compound; case; theory; remark; atoms-in-molecules (AIM) charge on O in the ground state [e]; Q_Bader of O (final state, incl. core-hole charge) [e]
hydroxylated SnO2(110) surface of rutile carrying 4.7 terminal plus 4.7 bridging OH per nm²; "surface O atom (bonded to H and Sn, and to Ti of the adsorbate; 0.1 Å above the adsorbate-free surface's top heavy atom) beside the adsorbed product of the step O-H* + TiCl4 → O-TiCl3* + HCl, coverage 0.78 per nm²"; r²SCAN on r²SCAN+rVV10 geometries; the product may have lower forms; -1.29; -0.82